{"compound": "WPt7", "space_group": "I4/mmm", "method": "OFR2", "remark": "doubtful: it includes the strain energy of another functional's geometry", "energy of formation [eV per atom]": -0.2}
{"compound": "PtVGeSi", "space_group": "P4mm", "method": "r2SCAN+rVV10", "energy of formation [eV per atom]": -0.3}
{"compound": "SnSSe", "space_group": "P2", "method": "SOGGA", "remark": "doubtful: it includes the strain energy of another functional's geometry", "energy of formation [eV per atom]": -0.3}
{"compound": "MgCdHg4S2Se4", "space_group": "P1", "method": "r2SCAN", "energy of formation [eV per atom]": -0.5}